Calculated properties

According to hybrid DFT (HSE06), the (110) surface of Sr2Ir (Fm-3m) (7.6 Å film) has a work function of 2.78 eV.
According to DFT (PBEsol), NbCu2(10-10) (No. 191) (11.0 Å film) has a work function of 5.16 eV.
According to hybrid DFT (HSE06), the (11-20) surface of ZrTiAs2 (P-3m1) (3.7 Å film) has a work function of 4.75 eV.
According to hybrid DFT (HSE06), the (001) surface of VMo (P4/nmm) (12.2 Å film) has a work function of 3.96 eV.
According to DFT (PBEsol), Pt2Ni3Al5(110) (No. 10) (8.2 Å film) has a work function of 4.60 eV.
At the DFT (PBEsol) level, Fe3Co2Pt4Ni(110) (No. 25) (6.4 Å film) shows a work function of 5.22 eV.
According to BEEF-vdW, Ti2Ga3(110) (No. 83) (4.4 Å film) has a work function of 3.91 eV.
According to DFT (PBEsol), MnGaSi(110) (No. 139) (8.3 Å film) has a work function of 4.60 eV.
According to DFT (PBEsol), HfNbCoSi2(010) (No. 12) (7.6 Å film) has a work function of 4.48 eV.
At the r2SCAN+SOC level, the (001) surface of Ti5Ru6Al (Immm) (19.3 Å film) shows a work function of 4.61 eV.
According to DFT (r2SCAN), Ru3Pt2Ni(010) (No. 8) (6.8 Å film) (remark: doubtful) has a work function of 4.75 eV.
At the r2SCAN+SOC level, the (110) surface of Heusler ScPd2Sn (Fm-3m) (6.9 Å film) shows a work function of 3.99 eV.
At the DFT (PBEsol) level, PrGeSi(110) (No. 74) (4.3 Å film) (remark: doubtful) shows a work function of 3.56 eV.
At the DFT (r2SCAN) level, the (001) surface of Rh2Sn (Pnma) (4.0 Å film) shows a work function of 4.61 eV.
At the r2SCAN+rVV10 level, Sc6AgTe2(10-10) (No. 189) (13.5 Å film) shows a work function of 3.61 eV.
At the HISS level, zeta′-Au5Sn(10-10) (8.8 Å film) shows a work function of 4.87 eV.
At the optB88-vdW level, the (010) surface of Sr8MgIn2 (Immm) (9.6 Å film) shows a work function of 2.54 eV.
At the r2SCAN+SOC level, the (010) surface of Pd5Au2Zn2 (C2/m) (7.9 Å film) shows a work function of 4.89 eV.
According to mBEEF, Mg8Au3Sn2(010) (No. 65) (13.7 Å film) has a work function of 4.59 eV.
According to hybrid DFT (HSE06), a film with its surfaces parallel to the (110) planes of Sc5NiAg4 (about 9 Å thick (on the ordered crystal's own axes), with Cd for the outermost Ag) has a work function of 3.92 eV.
At the SOGGA level, a film with its surfaces parallel to the (10-10) planes of MgY3N (about 8 Å thick ({211} on the underlying cubic axes), with Lu for the outermost Y) shows a work function of 3.02 eV.
According to DFT (LDA), Hf2ZnC(11-20) (No. 166) (9.7 Å film) has a work function of 3.01 eV.
According to hybrid DFT (HSE06), BaMnP(100) (No. 129) (3.8 Å film) (remark: doubtful) has a work function of 3.16 eV.
At the DFT (PBEsol) level, AgIn5Sb(100) (No. 107) (6.6 Å film) (remark: doubtful: the cells may differ in a second way, such as a distortion that only some of them made, so their differences needn't come from the stated change) shows a work function of 3.93 eV.
According to WC, ZrCoGe(100) (No. 129) (7.6 Å film) has a work function of 3.64 eV.
According to hybrid DFT (HSE06), TaNi5(100) (No. 12) (15.2 Å film) has a work function of 4.51 eV.
At the DFT (r2SCAN) level, HfZr2Ag(110) (No. 123) (4.4 Å film) shows a work function of 3.92 eV.
At the DFT (PBEsol) level, a neutral vacant sulfur site in a sheet of HfTiSSe3 (36-atom cell) (remark: doubtful) shows a work function of 5.10 eV.
According to hybrid DFT (HSE06), CoPdNi2(100) (No. 119) (8.9 Å film) (remark: doubtful: the run may have ended in a false, metastable or unconverged electronic or spin state) has a work function of 4.28 eV.
At the HISS+SOC level, a film with its surfaces parallel to the (010) planes of TaWMo2 (about 9 Å thick (on the ordered crystal's own axes)) shows a work function of 4.81 eV.
According to DFT (PBEsol), Y5NiSe4(100) (No. 87) (8.9 Å film) has a work function of 2.84 eV.
According to TASK, a film with its surfaces parallel to the (001) planes of Au2SnBi (about 8 Å thick ({10-10} on the underlying hexagonal axes)) has a work function of 4.11 eV.